| crystal | space group | case | theory | remark | result |
|---|---|---|---|---|---|
| cubic IrMgScZr | F4̄3m, No. 216 | Zn atom occupying a Mg lattice site, site fraction 1/8 | HISS | - | calculated largest gap near E_F 0.384 eV; calculated energy of the lowest unoccupied state relative to the highest occupied state 0.384 eV |
| orthorhombic AsMgSb | Cmc2₁, No. 36 | - | PET-OMAD-S (machine-learned potential) | - | Voigt–Reuss–Hill shear modulus 23.53 GPa; Hill Young's modulus E_H 60.51 GPa; max. Γ phonon freq. (computed cell) 275.9 1/cm; energy relative to the composition-weighted average of MgSb₂ and MgAs₂ in their Cmce forms 11.29 meV per atom; Poisson's ratio from the Hill-averaged bulk and shear moduli 0.286; longitudinal sound speed in the polycrystalline material 3.963 km s⁻¹ |
| V7Ge | Pm-3 | Al substituting for Ge, 1 in 4 | GGA-PBEsol | - | energy of substitution 1.02 eV |
| Ti2Ni | I4/mmm | (100) surface, 13.4 Å film | GGA-PBEsol | - | surface energy 2.49 J/m² |
| WSi4C5 | R3m | V substituting for W, 1 in 4 | HSEsol | - | density of states N(E) averaged over approximately E_F ± 0.4 eV 0.147 states/eV per atom |
| orthorhombic CuLaZr | Cmcm, No. 63 | (001) facet, 9.9-Å-thick slab | SOGGA | - | vacuum work function 3.34 eV |
| monoclinic Ag₂Rb₂S₂Se₂Zr | C2, No. 5 | La atom occupying a Zr lattice site, site fraction 1/4 | DFT-LDA | doubtful: it includes the strain energy of another functional's geometry | energy of substitution 1.71 eV |
| orthorhombic FeNi₅ | Cmmm, No. 65 | (010) facet, 10.4-Å-thick slab | HSEsol | - | calculated electronic band gap 0.00 eV |
| monoclinic BaV₂O₆ (barium metavanadate) | P2₁/c, No. 14 | (010) facet, 7.9-Å-thick slab | r2SCAN meta-GGA | - | calculated electronic band gap 2.79 eV |
| monoclinic Co₈MoNb₂Ta | Cm, No. 8 | neutral vacant Co site (site 3 of 4), vs. pure elements, 36 atoms/cell | SevenNet-l3i5 (machine-learned potential) | - | defect formation enthalpy ΔH_f 1.25 eV |
| NbW3Se8 | Pmm2 | - | GFN1-xTB (tight binding) | - | density of states N(E) averaged over approximately E_F ± 0.4 eV 0.363 states/eV per atom |
| K2NaNbO4 | I-4 | Sr substituting for K (site 2 of 2), 1 in 10 | HSE06 hybrid DFT | doubtful: it includes the strain energy of another functional's geometry | energy of substitution 0.35 eV |
| W5Mo3 | Pmm2 | neutral O interstitial, 32-atom cell, W-rich | BEEF-vdW | doubtful: it includes the strain energy of another functional's geometry | defect formation enthalpy ΔH_f 0.58 eV |
| 1T-hafnium(IV) telluride | P3̄m1, No. 164 | Sn atom occupying a Hf lattice site, site fraction 1/9 | r2SCAN meta-GGA | - | density of states N(E) averaged over approximately E_F ± 0.4 eV 0.228 states/eV per atom |
| Zr3TaSe8 | - | neutral Zr vacancy (site 2 of 2) in a sheet, 36-atom cell, from the pure elements | HSE06 hybrid DFT | doubtful: it includes the strain energy of another functional's geometry | defect formation enthalpy ΔH_f 6.45 eV |
| monoclinic CdSe₂Te₂Zn₃ | Cm, No. 8 | (010) facet, 8.4-Å-thick slab | r²SCAN+D3(BJ) | - | electron affinity χ 3.52 eV |